DFT results

Within RPBE, an ordered alloy with Ta on 1 of 8 Ti sites in TiN (Fm-3m) (neutral Ti7TaN8 cell of symmetry Fm-3m, in tension along [100], other stresses relaxed) is found to have a true tensile stress (at 15% tensile strain) of 27.6 GPa.